Calculated properties

We ran MACE-MPA-0 (machine-learned potential) on the (100) facet of t-hafnium(IV) oxide (7.2 Å thick film) and found that its surface energy per unit area is 0.97 J/m2.
We ran LDA on a Cd-for-Zn substitution (CdZn) in zinc metasilicate (ZnSiO3) (space group R32) (1 in every 8 substituted) (remark: doubtful: it includes the strain energy of another functional's geometry) and found that its substitution energy E_sub is 1.68 eV.
When a slab cut parallel to the (0001) plane of metallic silver (Ag) (≈10 Å thick, Ag → In substitution at the outermost Ag sites) is calculated with GGA-PBEsol (remark: doubtful), the E_vac − EF is 3.92 eV.
When the (11-20) facet of ordered Cs0.5K0.5Br (space group P-3m1) (9.4 Å thick film) is calculated with GGA-PBEsol, the ionization potential is 5.76 eV.
We ran LDA on a neutral vacancy on the Mg sublattice (VMg) (site 2 of 2) in ordered Mg0.75Zn0.25O (space group R-3m) (vs. pure elements, 32 atoms/cell) (remark: doubtful: it includes the strain energy of another functional's geometry) and found that its E_form is 8.54 eV.
We ran PBE+D3(BJ) on ordered In0.5Ga0.5Se (space group R3m) and found that its c13 is 12.56 GPa, its c33 is 35.71 GPa and its c44 is 10.48 GPa.
When the (11-20) facet of Au1 Ga1 Sc1 (space group P6_3mc) (8.9 Å thick film) is calculated with r²SCAN, the E_vac − EF is 4.41 eV.
We ran GGA-PBEsol on the (10-10) facet of Mo2 Nb1 (space group P-3m1) (13.1 Å thick film) (remark: doubtful: the cells may differ in a second way, such as a distortion that only some of them made, so their differences needn't come from the stated change) and found that its E_vac − EF is 4.33 eV.
We ran GGA-PBEsol on the (11-20) facet of Mo1 Ru1 (space group P-6m2) (5.5 Å thick film) and found that its surface energy per unit area is 3.05 J/m2.
We ran GGA-PBEsol on GeP3 (space group R-3m) and found that its formation enthalpy is -0.06 eV/atom.
When a Br-for-S substitution (BrS) in wurtzite cadmium monosulfide (x_Br = 25%) is calculated with PBEsol+D3(BJ) (remark: doubtful), the net spin magnetisation per cell is 0.000 μ_B and the largest single-site spin moment (m_max) is 0.000 μ_B.
When the (010) facet of Ru2 S2 Se1 Sn1 (space group Pc) (12.0 Å thick film) is calculated with LDA, the E_vac − EF is 4.44 eV.
When ordered In0.25Al0.75P0.75As0.25 (space group Cm) is calculated with GGA-PBEsol, the cell parameter a is 6.885 angstrom, the b-axis length is 3.976 angstrom, the cell parameter along the c axis is 13.20 angstrom, the ρ is 3.394 g cm⁻³, the mean nearest-neighbour (NN) spacing is 2.400 angstrom and the mean nearest-neighbour (NN) distance of indium for a coordination number of 4 is 2.503 angstrom.
When the (0001) facet of hcp germanium (10.0 Å thick film) is calculated with PW91, the D(E) averaged from about 0.2 eV below to about 0.2 eV above EF is 0.471 states/eV per atom.
When a neutral vacancy on the P sublattice (VP) in Cl9 Cs3 P2 (space group P-3m1) (vs. pure elements, 28 atoms/cell) is calculated with MACE-MPA-0 (machine-learned potential), the E_form is 2.63 eV.
We ran AM05 on Ni1 W1 (space group P4/mmm) (remark: doubtful: it includes the strain energy of another functional's geometry) and found that its formation enthalpy is 0.04 eV/atom.